Calculated properties

Y₃Mg₃C (Fd3̄m)
functional: r2SCAN meta-GGA
calculated electronic band gap: 0.00 eV